Computed values

* step MoH₂* + H* → MoH* + H₂* on tetragonal MoSi₂(110) terminated by Mo/Si: harmonic transition-state theory on r²SCAN+rVV10//rev-vdW-DF2 (remark: the same calculation in rev-vdW-DF2 missed its lab check on barriers; the saddle has no imaginary mode on a rigid slab) log10 of the forward rate constant in s⁻¹ (200 °C, per site at unit coverages) 5.0, log10 of the forward rate constant in s⁻¹ (300 °C, per site at unit coverages) 6.2, log10 of the forward rate constant in s⁻¹ (400 °C, per site at unit coverages) 7.1, log10 of the backward rate constant in s⁻¹ (300 °C, per site at unit coverages) 12.5
* 2-atom Fe cluster on the β-Si₃N₄(101̄0) surface with NH₂ and NH groups at 4.5 and 4.5 per nm², respectively, most favorable adsorption geometry found, cluster unreacted with the surface: rev-vdW-DF2 (remark: the same calculation in r2SCAN+rVV10 missed its lab check; the flat form isn't level) energy per atom relative to the bulk metal 2.96 eV, binding energy per atom against free atoms (positive if bound) 2.07 eV
* C in-diffusion at the N-terminated ε-TaN(101̄1) surface, C coverage 1.2 × 10¹⁴ cm⁻², on-surface → subsurface (to 2.15 Å depth), lowest-energy site for each: BEEF-vdW on rescaled rev-vdW-DF2 geometries (remark: not checked against measurements) overall barrier (without zero-point energy) 1.75 eV
* Os (P6₃/mmc), substitutional Fe atom: optB86b-vdW on r²SCAN geometries magnetic moment of Fe 0 μB
* the aqueous equilibrium [WO(OH)3(H2O)2] + C2H5NO2 ⇌ [WO(C2H4NO2)(OH)2(H2O)] + 2 H2O, ligand, in any protonation state: glycinate: r²SCAN-D4/SMD//B3LYP-D4 with 12 explicit outer waters (remark: not checked against measurements, and ωB97M-V/SMD's mean absolute error on binding constants is 2.5 log units) log10 of the equilibrium constant at 25 °C 0.4
* Si vacancy with added H near the interface of HfO2/SiO2 on Si(001), 3.0 Å deep in Si, interface 1, top SiO₂/Si(001) interface: TASK (remark: one site in one model; one charge is only metastable; the same calculation in HSE06 missed its lab check) transition level above valence band of Si (-1/-2) 1.29 eV
* Mn substituting for Si at the Σ3 (112)[11̄0] symmetric tilt boundary in fluorite CoSi₂, area per solute atom of 1.04 nm²: RPBE (remark: not checked against measurements) segregation energy from a substitutional site in bulk CoSi2 (negative if bound) (most stable site) -0.72 eV
* bilayer of GaSe-type GaInTe2 (Te-Ga-In-Te from the bottom) in AbbA CaaC stacking, atomic planes listed from the bottom, A/B/C for anions and a/b/c for cations: optB86b-vdW (remark: not checked against measurements) valence band maximum relative to the vacuum above -5.222 eV, conduction band minimum relative to the vacuum above -4.385 eV
* amorphous Ga-Zn-O with Ga:Zn = 2:1, O atom (bonded to 1 Ga and 3 Zn; 3.72 Å from the defect) at interstitial H (charge +1; as a hydroxyl; nearest metals Ga at 2.4 Å, Ga at 2.4 Å, Ga at 2.6 Å, Ga at 2.9 Å and Ga at 2.9 Å): HSE06 on r²SCAN geometries (remark: such values missed their lab check; a learned potential made the glass; includes a lasting rearrangement of the glass) quadrupole coupling C_Q of ¹⁷O -1.82 MHz
* a-InGaZnO₄ (6.9 OH/nm²), band of the Si-H stretch of SiH2 bonded to two O (the lower in wavenumber of 2 such; one mode per cell) at the reacting site after the step O-H* + O-SiH2(NHtBu)* → (O)2SiH2* + tBuNH2 (earlier: SiH2(NHtBu)2 binds at O-H and loses NHtBu as tBuNH2), 1.2 nm² surface cell: GGA-PBEsol (remark: such values missed their lab check in r2SCAN+rVV10; one small patch, and a learned potential made the glass; the product may have lower forms) harmonic wavenumber 2037 cm-1
* zinc-blende GaAs (F4̄3m), Ga-on-As antisite paired with an As-on-Ga antisite, charge -1, spin 1/2, about C3v symmetry, nucleus: Ga with 4 As at 2.45 to 2.46 Å, 9.32 Å from the atom with the most spin: HSE (remark: this charge is never the stable one) net spin on the atom (in its Voronoi cell) 0.001 electrons, net s spin on the atom (in its PAW sphere) 0.001 electrons
* SiGe (F-43m) with Zn replacing 1.56% of the Si atoms (3.7×10²⁰ cm⁻³), ordered-alloy model without spin-orbit coupling, periodic arrangement of neutral dopant atoms, undoped bulk r2SCAN cell dimensions: LAK on r²SCAN geometries (remark: not checked against measurements) Fermi level below the valence band edge (undoped host with as many holes in jellium) 0.289 eV